Calculated properties

DFT-LDA gives C10H8I2N2Pt [C2/c] (under an applied pressure of 0.5 GPa) a hole mass (harmonic mean over directions) of 3.052 m_e. r2SCAN meta-GGA gives Mg2SeS [P-4m2] (-3% strain along the [100] axis, no transverse cell relaxation) (remark: doubtful) a hole mass (harmonic mean over directions) of 0.640 m_e.